An N atom (bonded to 3 Si at 1.70 to 1.82 Å; 5.8 Å into the amorphous Si3N4 from the interface) in a stack of SiO2 on Si3N4 was studied in HSE06 (remark: one small model of the interface), where its intrinsic-atomic-orbital (IAO) charge of N (ground state) equals -1.08 e.